DFT results

With DFT (r2SCAN), we obtain for Si6C (R3m) a D(E) averaged from about 0.4 eV below to about 0.4 eV above EF of 0.066 states/eV per atom. With PET-OMat-S (machine-learned potential), we obtain for Fe8NiPdPt2 (C2/m, No. 12) a formation energy per atom of 0.0 eV/atom. With DFT-PBEsol, we obtain for the point defect Ge_i (q = 0) in Ca5Ge3 (I4/mcm, No. 140) (32-atom cell) (remark: doubtful: the average over energy may be far from the value at the Fermi level itself, and can even change the other way) a D(E) averaged from about 0.4 eV below to about 0.4 eV above EF of 0.411 states/eV per atom. With r2SCAN+D3(BJ)-ATM, we obtain for the point defect Ge_As (site 1 of 2) in As3NSn2Zn2 (C2, No. 5) (1 in 12) a net spin magnetisation per cell of 0.968 μB and a maximum spin magnetic moment on a single atom of 0.234 μB. With DFT-PBEsol, we obtain for the (10-10) facet of GaHf2Ni4Zn (P-3m1, No. 164) (10.5 Å film) a work function of 3.9 eV. With r2SCAN+rVV10, we obtain for the (010) facet of lithium monophosphide (LiP) (P21/c, No. 14) (7.4 Å film) a work function of 4.4 eV. With WC, we obtain for the (11-20) facet of BaP2Pt2Y (P-3m1, No. 164) (4.1 Å film) a work function of 3.0 eV. Calculations on AlCo5 (P-62m, No. 189) with DFT-PBEsol yield a bulk modulus K of 212 GPa. Calculations on the point defect Ag_Zr (q = 0) in Ag3S4Zr (P-43m, No. 215) (32-atom cell) with DFT-PBEsol (remark: doubtful: the average over energy may be far from the value at the Fermi level itself, and can even change the other way) yield a D(E) averaged from about 0.4 eV below to about 0.4 eV above EF of 0.668 states/eV per atom. Calculations on PdYZn (P-62m, No. 189) with optPBE-vdW yield a theoretical VBM–CBM gap of 0.0 eV. With PBEsol+U, we obtain for MnBiVO5 (P1) a maximum spin magnetic moment on a single atom of 4.635 μB. Calculations on the point defect Pd_Cu in CuPt7 (Fm-3m, No. 225) (1 in 4) with DFT (r2SCAN) (remark: doubtful) yield a substitutional energy of 0.6 eV. With hybrid DFT (HSE06), we obtain for the (110) facet of rutile magnesium fluoride (P42/mnm, No. 136) (13.1 Å film) a surface energy per unit area of 0.6 J m⁻². Calculations on B4Mo2Zr (Immm, No. 71) with DFT-PBEsol yield a D(E) averaged from about 0.2 eV below to about 0.2 eV above EF of 0.359 states/eV per atom, a G_VRH of 210.8 GPa, an aggregate Young's modulus Y (VRH) of 510.4 GPa, a νH of 0.210, a polycrystalline P-wave velocity of 8.655 km/s and a polycrystalline shear wave velocity of 5.241 km/s. Calculations on Zn substituting for V in Ni3V2O8 (Cmce) (1 in 4) with hybrid DFT (HSE06) (remark: doubtful: it includes the strain energy of another functional's geometry) yield a substitutional energy of 9.1 eV. With DFT-PBEsol, we obtain for the point defect In_Ca in rock salt quicklime (Fm-3m, No. 225) (1 in 27) a substitutional energy of 4.7 eV.